[r2SCAN meta-GGA] Ca5Pd6Ge6 in Im-3m: net moment = 0.00 μB per atom
[DFT (PBEsol)] cubic ScMgPdAl intermetallic in F-43m, #216: net moment = 0.00 μB per atom
[r2SCAN meta-GGA] orthorhombic HoZn3 intermetallic in Pnma, #62 (remark: 4f moments left out): net moment = 0.00 μB per atom
[r2SCAN meta-GGA] tetragonal CaPt2Ga7 intermetallic in I4/mmm, #139: net moment = 0.00 μB per atom
[r2SCAN meta-GGA] tetragonal SnMoO4 (tin molybdenum oxide) in I41/a, #88: net moment = 0.00 μB per atom
[r2SCAN meta-GGA] rhombohedral K3TmU3O12 (potassium thulium uranium oxide) in R-3m, #166 (remark: 4f moments left out): net moment = 0.00 μB per atom
[r²SCAN+rVV10] Na6HCl3 in P4mm: net moment = 0.00 μB per atom
[r2SCAN meta-GGA] KNi3GaS2 in R-3m: net moment = 0.00 μB per atom
[r²SCAN+rVV10] tetragonal rubidium tetrabromopalladate in P4/mmm, #123: net moment = 0.00 μB per atom
[r²SCAN+rVV10] trigonal gallium(I) bromide in P-3m1, #164: net moment = 0.00 μB per atom
[r²SCAN+U] cubic KNaNiF6 (potassium sodium nickel fluoride) in F-43m, #216: net moment = 0.00 μB per atom
[r²SCAN+rVV10] orthorhombic Sr2NbO4 (strontium niobium oxide) in Cmce, #64: net moment = 0.00 μB per atom
[r2SCAN meta-GGA] rhombohedral LiBa4B3N6 in R3m, #160: net moment = 0.00 μB per atom
[r²SCAN+rVV10] orthorhombic cesium dihydrogen phosphate in Fdd2, #43: net moment = 0.00 μB per atom
[r2SCAN meta-GGA] Zr3Nb2Si3B in P63/mcm: net moment = 0.00 μB per atom
[DFT (PBEsol)] rhombohedral LiHfS2 (lithium hafnium sulfide) in R3m, #160: net moment = 0.00 μB per atom